First-principles data

| Crystal | Space group | Theory | Remark | Energy relative to the ordered F-43m structure [meV atom⁻¹] |
|---|---|---|---|---|
| TiCoNiAl | P42/mmc, No. 131 | r²SCAN | doubtful: it includes the strain energy of another functional's geometry | 154.3 |